First-principles data

Formula & Space group & Case & Functional & Remark & Result & measured \\
\hline
Al$_{3}$NiW$_{2}$ & R-3m & - & LDA & - & theoretical band gap 0.00 eV & - \\
Zr2AgZn6 & P6/mmm & - & HSE & - & theoretical band gap 0.00 eV & - \\
AuMg2AlTe4 & I-42m, no. 121 & pressurized to 1.5 GPa & DD-RSH-CAM & - & theoretical minimum direct band gap 2.521 eV & - \\
ZnTe & - & [001]–[110] shear strain: +4.5% & LDA & - & strain energy per atom 6.007 meV/atom; τ 1.571 GPa & - \\
Pb2VO4 & I4/mmm & - & PET-OMat-S (machine-learned potential) & - & lowest q = 0 optical phonon frequency ν$_{opt}$ (minus sign if imaginary) -75.09 cm⁻¹ & - \\
InAlPSb & Pmm2 & at 3 GPa & r²SCAN & - & theoretical minimum direct band gap 0.711 eV & - \\
TaRuNiCu & Pmmm & - & GGA-PBEsol & - & ρ(300 K) 12.9 μΩ cm & - \\
wolframite-type TaGaO$_{4}$ & - & under biaxial strain of -2.4% in the (001) plane & HSE & - & longest Ta–neighbour distance in the first coordination sphere 2.085 Å; strain perpendicular to the (001) plane 1.963 % & - \\
ErAgTe$_{2}$ & R-3m & - & GGA-PBEsol & doubtful & unit cell dimension a 4.365 Å & - \\
CaSb$_{2}$S$_{3}$O & Cm & - & GGA-PBEsol & - & ΔH$_{f}$ -1.01 eV per atom & - \\
Sc$_{2}$SbSe & R-3m & - & WC & - & theoretical band gap 0.00 eV & - \\
Ag$_{2}$AuNi & R3m & - & r²SCAN & - & ΔH$_{f}$ 0.14 eV per atom & - \\
TiGeO4 & Cmmm & -0.75% uniaxial strain along [001] & BLYP & - & volume 10.7 Å³/atom & - \\
PtPdCa$_{2}$Ge$_{6}$ & Amm2 & - & HSE & - & volume 19.8 Å³/atom & - \\
Sc$_{2}$Se$_{2}$Te & Immm & - & r²SCAN & - & conduction-band effective mass 0.59 mₑ & - \\
In$_{4}$Ag$_{3}$ZnZr$_{4}$ & Imm2 & - & r²SCAN & - & ρ 8.279 g/cc; mean nearest-neighbour (NN) spacing 2.834 Å; unit cell dimension a 4.702 Å; b-axis lattice constant 12.71 Å; lattice parameter c 8.141 Å; average bond length from Ag to its 11 closest atoms 3.040 Å & - \\
AgPt$_{8}$ & I4/mmm & - & r2SCAN+D3(BJ)-ATM+SOC & - & density of states N(E) averaged over approximately E$_{F}$ ± 0.2 eV 1.265 states/eV per atom & - \\
β-RuP$_{4}$ & - & - & CAM-B3LYP & - & theoretical band gap 4.80 eV & band gap 0.64 eV (h, triclinic, powder, 400 to 550 K, thermal gap, twice the resistivity activation energy, resistivity vs temperature) \\
Ag2B2Te3Se & C2 & - & PET-OMat-S (machine-learned potential) & - & ΔH$_{f}$ 0.12 eV per atom & - \\
Ti$_{3}$N$_{2}$ & R-3c & - & r2SCAN+D3(BJ) & - & volume 11.0 Å³/atom & - \\
ordered Si$_{0.5}$Ge$_{0.125}$Sn$_{0.375}$ & Pmm2 & under biaxial strain of -0.8% in the (010) plane & r²SCAN & - & volume 25.2 Å³/atom & - \\
L10 PtCo & - & - & SevenNet-l3i5 (machine-learned potential) & - & lowest q = 0 optical phonon frequency ν$_{opt}$ (minus sign if imaginary) 133.2 cm⁻¹ & - \\
Sn$_{2}$Ni & Fm-3m & - & PET-OMat-S (machine-learned potential) & - & Hill-averaged shear modulus G$_{H}$ 21.45 GPa; VRH Young's modulus 58.34 GPa; elastic constant C$_{11}$ 117.7 GPa; elastic constant C$_{12}$ 45.36 GPa; elastic constant C$_{44}$ 14.91 GPa; Poisson's ratio (Hill) 0.360 & - \\
AgPbBi & C2/m & - & r²SCAN & doubtful: the cells may differ in a second way, such as a distortion that only some of them made, so their differences needn't come from the stated change & lowest q = 0 optical phonon frequency ν$_{opt}$ (minus sign if imaginary) 29.38 cm⁻¹ & - \\
Mo$_{2}$W$_{2}$S$_{7}$Se & P3m1 & +1.5% (0001) biaxial strain, out-of-plane dimension fixed & HSE06+D3(BJ) & without LO-TO splitting & maximum zone-center phonon frequency (no LO-TO splitting) 494 cm⁻¹ & - \\
Hf2GeAs3 & P-4m2 & - & GGA-PBEsol & - & density of states N(E) averaged over approximately E$_{F}$ ± 0.2 eV 0.319 states/eV per atom; unscreened plasma energy averaged over polarisation directions 4.119 eV; free-carrier plasma energy in the ab plane 4.760 eV; ω$_{p}$ ∥ c 2.359 eV; mean ρ$_{0}$ × λ over crystal directions 19.05 10⁻¹⁶ Ω m²; ρλ figure of merit for basal-plane transport 15.24 10⁻¹⁶ Ω m² & - \\
MgGeP$_{2}$O$_{8}$ & C2/m & - & r2SCAN+D3(BJ) & without LO-TO splitting & maximum zone-center phonon frequency (no LO-TO splitting) 1256 cm⁻¹ & - \\
ZnTlNaS$_{2}$ & C2/m & - & LDA & - & ΔH$_{f}$ -0.81 eV per atom & - \\
15R-SiC & R3m & +1.6% biaxial strain in the (11-20) plane & Tersoff (force field) & - & strain energy per atom 8.971 meV/atom; mean biaxial stress (tension positive) 8.650 GPa & - \\
Mg$_{3}$SeO$_{2}$ & Cmc2$_{1}$ & - & RS-DDH & - & theoretical band gap 4.19 eV & - \\
In$_{2}$NiAgAu$_{2}$ & C2 & under biaxial strain of +1% in the (010) plane & vdW-DF3-opt2 & - & density of states N(E) averaged over approximately E$_{F}$ ± 0.2 eV 0.432 states/eV per atom & - \\
Mn$_{4}$Fe & I4/m & under 8 GPa & HSE & doubtful: the run may have ended in a false, metastable or unconverged electronic or spin state & density of states N(E) averaged over approximately E$_{F}$ ± 0.4 eV 0.545 states/eV per atom; max. atomic spin moment m$_{s}$ 4.224 μ_B & - \\